r2SCAN+rVV10 gives the Kᵢ defect in ordered InAs₀.₂₅P₀.₇₅ (#215) (ordered phase of the alloy) a nearest-neighbour K–In distance, charge state +1 of 2.88 Å.